DFT results

[vdW-DF3-opt1] CuAu-type In0.5Ga0.5As (remark: doubtful: it includes the strain energy of another functional's geometry): ΔE relative to P3m1 = -20.15 meV per atom
[rMS-RPBEl] ordered MgSe0.5Te0.5 [#160]: ΔE relative to P3m1 = 4.23 meV per atom